First-principles data

1. CoCu in P-6m2: MACE-MPA-0 (machine-learned potential) elastic constant C$_{44}$ 46.98 GPa, Poisson's ratio from the Hill-averaged bulk and shear moduli 0.337, polycrystalline longitudinal sound velocity 5.210 km/s, shear sound speed (polycrystalline) 2.581 km/s, θ$_{D}$^el 382.8 K
2. Th$_{2}$SbO$_{2}$I in P4mm: MACE-MPA-0 (machine-learned potential) elastic constant C$_{44}$ 72.59 GPa, Poisson's ratio from the Hill-averaged bulk and shear moduli 0.284, polycrystalline longitudinal sound velocity 4.546 km/s, shear sound speed (polycrystalline) 2.496 km/s, θ$_{D}$^el 297.2 K
3. Sc3Y2N5 in I4/mmm: MACE-MPA-0 (machine-learned potential) elastic constant C$_{44}$ 149.4 GPa
4. CdI2-type HfSe$_{2}$: DFT-LDA elastic constant C$_{44}$ 15.56 GPa, Poisson's ratio from the Hill-averaged bulk and shear moduli 0.204
5. Fe$_{5}$Ni in P-6m2: PET-OMat-S (machine-learned potential) elastic constant C$_{44}$ 99.72 GPa, Poisson's ratio from the Hill-averaged bulk and shear moduli 0.158, polycrystalline longitudinal sound velocity 5.652 km/s, shear sound speed (polycrystalline) 3.601 km/s, θ$_{D}$^el 539.6 K
6. HfTa$_{2}$NbC$_{4}$ in R3m: MACE-MPA-0 (machine-learned potential) elastic constant C$_{44}$ 232.8 GPa, Poisson's ratio from the Hill-averaged bulk and shear moduli 0.246, polycrystalline longitudinal sound velocity 7.129 km/s, shear sound speed (polycrystalline) 4.138 km/s, θ$_{D}$^el 605.4 K
7. SbBiSe$_{2}$Te in R3m: DFT-LDA elastic constant C$_{44}$ 39.00 GPa, Poisson's ratio from the Hill-averaged bulk and shear moduli 0.255
8. Sn2GeSi in P-4m2: PBE+D3(BJ) (remark: doubtful) elastic constant C$_{44}$ 39.21 GPa, Poisson's ratio from the Hill-averaged bulk and shear moduli 0.241, calculated Vickers hardness (empirical relation) 4.713 GPa, polycrystalline longitudinal sound velocity 4.289 km/s, shear sound speed (polycrystalline) 2.505 km/s, θ$_{D}$^el 271.7 K
9. NiW in R-3m: DFT (PBE) elastic constant C$_{44}$ 81.56 GPa
10. ordered Rb$_{0.5}$Na$_{0.5}$TaO$_{3}$ in P4/mmm: SevenNet-l3i5+D3(BJ) (machine-learned potential) elastic constant C$_{44}$ 68.57 GPa, Poisson's ratio from the Hill-averaged bulk and shear moduli 0.270, polycrystalline longitudinal sound velocity 6.731 km/s, shear sound speed (polycrystalline) 3.781 km/s, θ$_{D}$^el 534.6 K
11. Ta$_{2}$Si$_{3}$C$_{5}$ in R3m: PET-OMat-S (machine-learned potential) elastic constant C$_{44}$ 61.37 GPa, Poisson's ratio from the Hill-averaged bulk and shear moduli 0.278, polycrystalline longitudinal sound velocity 6.880 km/s, shear sound speed (polycrystalline) 3.814 km/s, θ$_{D}$^el 552.8 K
12. In$_{5}$GaAlN$_{7}$ in R3m: DFT (PBE) elastic constant C$_{44}$ 50.36 GPa